Formula  Symmetry  System  Method  Remark  Result
Ga8BiAs7  F-43m  (111) surface  r2SCAN+rVV10  may be polar  surface energy 1.02 J/m2
CuScSe₂  No. 12  -  HSE06  -  theoretical band gap 1.53 eV
Mn4N3  I4/mmm  (100) surface  r²SCAN  -  adsorption energy of whole H2O in r2SCAN -0.43 eV
Pb₈Zr₅Ti₃O₂₄  No. 6  substitutional Li on the Pb site (Li_Pb)  the study of a defect in DD-RSH-CAM (in r2SCAN's lattice)  -  defect's donor level by DD-RSH-CAM, below the conduction-band bottom 3.32 eV; defect's acceptor level by DD-RSH-CAM, above the valence-band top 0.79 eV; defect's deepest level by DD-RSH-CAM, from the nearer band edge 0.79 eV
Zr₂CuSi₂  No. 12  -  r2SCAN+rVV10  -  net magnetic moment 0.00 μB/atom
Li₂CuAlO₄  No. 10  neutral vacancy on the O sublattice (V_O)  r²SCAN  -  change of the net moment by a vacancy 2 μB
ScMg₅Pd₆  No. 10  -  r²SCAN  -  volume 16.1 Å³/atom
Ba₂Fe₂OS₂F₂  No. 139  -  HSE06  -  theoretical band gap 3.18 eV